Simulation summary

a-SiO2 (4.1 OH/nm²), inhibitor layer of aniline (bound by aniline + OH* → C6H6N* + H2O), 1.45 nm² cell by HSE06-D3(BJ)//r2SCAN+rVV10 (remark: r2SCAN+rVV10 missed its lab check on layers' densities and losses; one patch of a glass that a learned potential made; the full layer is unfavourable at 200 °C and 100 Pa; the slab has a lower form; this layer may not form) -> saturation coverage (until sites run out or further molecules gain over 0.5 eV less than the first) 3.4 molecules per nm²
gaseous SiFClI2, name: chlorofluorodiiodosilane by ωB97M-V//ωB97X-D3(BJ) -> change in the cation's energy on relaxing from the neutral's geometry -0.43 eV, change in the anion's energy on relaxing from the neutral's geometry -1.36 eV